{"formula": "bare cubic TaN(100), distorted versus amorphous SiO2 with 4.1 OH per nm²", "case": "initial uptake of methoxo(methyl)bis(methylcyclopentadienyl)hafnium with no inhibitor, P_prec = 10 Pa", "xc": "transition-state theory on rev-vdW-DF2//r2SCAN+rVV10 (no better than guessing on published processes)", "remark": "this method missed its lab check on sticking probabilities; first steps on ideal surfaces, not a film's selectivity; one patch of a glass that a learned potential made; the reference surface relaxed to a lower form; the slab has a lower form; this approach missed its lab check on selectivity; uptake on TaN(100) may be too high", "log10 of the uptake rate on TaN(100) over that on SiO2 (150 °C)": 0.1}